First-principles data

Q: What does PBEsol ΔSCF on r²SCAN geometries give for a Tc-on-Ti substitution in tetragonal SrTiO3 (charge +3, atom: O with 1 Tc at 1.86 Å, 1 Ti at 2.16 Å and 4 Sr at 2.75 to 2.90 Å, 1.9 Å from the defect) (remark: such values missed their lab check; less sure, as charge may have moved towards the hole)?
A: The core-level O 1s binding-energy shift (relative to the same site in the perfect crystal) is 0.60 eV and the core-level O 1s binding-energy shift (relative to the mean over O's sites in the perfect crystal) is 0.61 eV.

Q: What does ωB97M-V/SMD//B3LYP-D4 give for the intermediate in the aqueous oxidation of the Si-H bond of Si(SiH3)F2-H (a cluster model of silicon) by ClO⁻ (3 further explicit waters, etchant at 1 mol/L, multistep oxidation; at this point: adduct)?
A: The Si-H Wiberg bond order (bond to the leaving group) is 0.86, the intrinsic atomic orbital charge on the central Si is 1.32 e, the intrinsic atomic orbital charge on the leaving H is -0.22 e and the Si-O Wiberg bond order (new bond) is 0.50.